rutile SnO2 (P42/mnm, No. 136), Pt on the Sn site (Pt_Sn), charge +1, spin 1/2, about D2h symmetry, nucleus: Sn with 6 O at 2.06 to 2.08 Å, 3.2 Å from the atom with the most spin, mean of 2 alike by DFT-HSE06 (remark: the isotropic part lacks core polarization) -> Fermi contact term of the ¹¹⁹Sn hyperfine interaction 24.3 MHz, anisotropic part (A∥ − a)/2 of the ¹¹⁹Sn hyperfine interaction 0.34 MHz
InP (F-43m) with Sc on 1.56% of the In sites (3.1×10²⁰ cm⁻³), periodic array of neutral dopants, at the undoped r2SCAN+rVV10 lattice by DFT-r2SCAN (remark: not checked against measurements) -> average relative change in lattice parameter for an unconstrained cell 0.013 %, ratio of linear lattice strain to dopant concentration, ε/N 0.42 Å³, theoretical change in Eg due only to the lattice strain from the dopants -0.002 eV